Simulation summary

h-boron nitride [P63/mmc, no. 194], N-on-B antisite defect (NB), at the measured lattice, charge -1, spin 1/2, about Cs symmetry, nucleus: N with 2 B at 1.38 Å, 2.19 Å from the atom with the most spin | HSE06 (remark: a lower, rearranged state exists) | a_iso(¹⁴N) 50.1 MHz | nitrogen-14 anisotropic hyperfine parameter (A∥ − a)/2 9.14 MHz | Voronoi atomic spin population ρ 0.173 electrons | spin-up minus spin-down s occupation in the atom's PAW sphere 0.018 electrons | atomic p spin population ρ_p (PAW sphere) 0.118 electrons
hexagonal gallium nitride, Mn–Mg defect pair (MnGa–MgGa), charge -1, spin 2, about Cs symmetry, nucleus: N with 1 Mn at 1.89 Å, 2 Ga at 1.92 Å and 1 Mg at 2.09 Å, 1.89 Å from the atom with the most spin | HSE06 | a_iso(¹⁴N) -1.63 MHz | nitrogen-14 anisotropic hyperfine parameter (A∥ − a)/2 -2.12 MHz | ¹⁴N nuclear quadrupole coupling constant -1.64 MHz | EFG asymmetry parameter η 0.47 | Voronoi atomic spin population ρ -0.077 electrons | spin-up minus spin-down s occupation in the atom's PAW sphere -0.004 electrons
wurtzite AlN [P63mc], Y on Al's site next to Zn on Al's site, charge +1, spin 1, about C1 symmetry, nucleus: N with 3 Al at 1.86 to 1.90 Å and 1 Zn at 1.93 Å, 2.95 Å from the atom with the most spin | r2SCAN on HSE06 geometries (remark: in a test radical the isotropic part was over 25% off the all-electron value) | a_iso(¹⁴N) 6.33 MHz | nitrogen-14 anisotropic hyperfine parameter (A∥ − a)/2 4.35 MHz
Si2N2O [Cmc21], Al on Si's site next to B on Si's site, charge 0, spin 1, about C1 symmetry, nucleus: N with 1 B at 1.66 Å and 2 Si at 1.81 to 1.82 Å, 2.64 Å from the atom with the most spin | HSE06 | a_iso(¹⁴N) 16.1 MHz | nitrogen-14 anisotropic hyperfine parameter (A∥ − a)/2 19.0 MHz | ¹⁴N nuclear quadrupole coupling constant 3.84 MHz | EFG asymmetry parameter η 0.14 | Voronoi atomic spin population ρ 0.802 electrons | spin-up minus spin-down s occupation in the atom's PAW sphere 0.022 electrons
beta-silicon nitride [P63/m, no. 176], Mg–B defect pair (MgSi–BSi), charge 0, spin 1/2, about C1 symmetry, nucleus: N with 2 Si at 1.63 to 1.66 Å and 1 Mg at 1.95 Å, 2.63 Å from the atom with the most spin | HSE06 | a_iso(¹⁴N) 4.76 MHz | nitrogen-14 anisotropic hyperfine parameter (A∥ − a)/2 2.47 MHz | ¹⁴N nuclear quadrupole coupling constant 1.35 MHz | EFG asymmetry parameter η 0.24 | Voronoi atomic spin population ρ 0.044 electrons | spin-up minus spin-down s occupation in the atom's PAW sphere 0.002 electrons